DFT results

[r2SCAN + harmonic transition-state theory] an O vacancy near the interface of SiO2 on Si(001) (model 3), 2.0 Å into the amorphous SiO2 from interface 1, total charge +1, reaction: among the atoms of Si-H-Si, a step that breaks Si-H and forms Si-Si and O-H (remark: one path at one site in one model; a more direct path may be much lower; only H's modes are counted; no tunnelling; not checked against measurements): kinetic isotope effect on the forward rate, hydrogen over deuterium (at 125 °C) = 1.9, kinetic isotope effect on the forward rate, hydrogen over deuterium (at 400 °C) = 1.6